Simulation summary

r²SCAN-D4//ωB97X-D3(BJ) predicts that the gas-phase dissociative ionization e⁻ + MoO2Et → MoO2 + C2H5⁺ + 2 e⁻ (remark: not checked against measurements) has an E_th (thermochemical, 0 K) of 11.28 eV.